Simulation summary

trigonal AlGaInN$_{3}$ (P3m1) | DFT-PBEsol (remark: without LO-TO splitting) | highest phonon wavenumber at q = 0 (without LO–TO splitting): 741 cm-1
triclinic CdBeGeS3O (P1) | DFT-r2SCAN (remark: without LO-TO splitting) | highest phonon wavenumber at q = 0 (without LO–TO splitting): 802 cm-1
orthorhombic Ni$_{5}$Mo (Cmmm), under 2 GPa | DFT-r2SCAN (remark: without LO-TO splitting) | highest phonon wavenumber at q = 0 (without LO–TO splitting): 277 cm-1
trigonal Ag$_{2}$RbFrTe$_{2}$ (P$\bar{3}$m1) | AM05 (remark: without LO-TO splitting) | highest phonon wavenumber at q = 0 (without LO–TO splitting): 133 cm-1
NaCdAs (P-6m2) | DFT-PBEsol (remark: without LO-TO splitting) | highest phonon wavenumber at q = 0 (without LO–TO splitting): 212 cm-1
monoclinic NbTiSi$_{2}$ (C2/m) | DFT-PBEsol (remark: without LO-TO splitting) | highest phonon wavenumber at q = 0 (without LO–TO splitting): 402 cm-1
rhombohedral Al$_{3}$GaP$_{2}$Sb$_{2}$ (R3m) | PET-MAD-S 1.6 (machine-learned potential) (remark: without LO-TO splitting) | highest phonon wavenumber at q = 0 (without LO–TO splitting): 432 cm-1
Ti2TaW5 (C2/m) | DFT-PBEsol (remark: without LO-TO splitting) | highest phonon wavenumber at q = 0 (without LO–TO splitting): 295 cm-1
orthorhombic AlMo (Pmma) | MACE-MPA-0 (machine-learned potential) (remark: without LO-TO splitting) | highest phonon wavenumber at q = 0 (without LO–TO splitting): 287 cm-1
tetragonal MgSrO$_{2}$ (P4/nmm), keeping the BaMgO$_{2}$ lattice | AM05 (remark: without LO-TO splitting) | highest phonon wavenumber at q = 0 (without LO–TO splitting): 538 cm-1
monoclinic potassium nitrite (C2) | DFT-HSE06 (remark: without LO-TO splitting) | highest phonon wavenumber at q = 0 (without LO–TO splitting): 1429 cm-1
tetragonal AuRaSeF (P4/nmm) | DFT-HSE06 (remark: without LO-TO splitting) | highest phonon wavenumber at q = 0 (without LO–TO splitting): 244 cm-1
orthorhombic Rh$_{2}$W (Immm) | DFT-HSE06 (remark: without LO-TO splitting) | highest phonon wavenumber at q = 0 (without LO–TO splitting): 235 cm-1
ZnPbF6 (R-3), +1% uniaxial strain along [1-100] | DFT-PBEsol (remark: without LO-TO splitting) | highest phonon wavenumber at q = 0 (without LO–TO splitting): 523 cm-1
monoclinic barium metaniobate (C2/m), uniaxially strained by -2.4% along [001], zero transverse strain | DFT-r2SCAN (remark: without LO-TO splitting) | highest phonon wavenumber at q = 0 (without LO–TO splitting): 858 cm-1
tetragonal Mg$_{4}$RbSb$_{3}$ (P4/mmm), under 8 GPa | DFT-PBEsol (remark: without LO-TO splitting) | highest phonon wavenumber at q = 0 (without LO–TO splitting): 310 cm-1